First-principles data

Task: estimate the PBE result for AlInCu2O4 (space group No. 164).
Answer: bulk modulus 138 GPa

Task: estimate the PBEsol result for ordered Sn0.125Si0.875 (space group No. 38) (on the lattice of GeSi7).
Answer: bulk modulus 107 GPa

Task: estimate the PBE result for AgCuCl2 (space group R3m).
Answer: bulk modulus 37 GPa

Q: What does PET-OMat-S (machine-learned potential) give for Ca2MgPdHg (space group Imm2)?
A: The bulk modulus is 42 GPa.